r²SCAN+rVV10 predicts that orthorhombic MoCs2OS3 (Pnma) has an average Bader charge of Cs of 0.84 e, an average Bader charge of Mo of 1.92 e, an average Bader charge of O of -0.97 e and an average Bader charge of S of -0.88 e.
r²SCAN+rVV10 gives orthorhombic Ac3SbN2 (Cmcm) an average Bader charge of Ac of 1.83 e, an average Bader charge of Sb of -1.85 e and an average Bader charge of N of -1.82 e.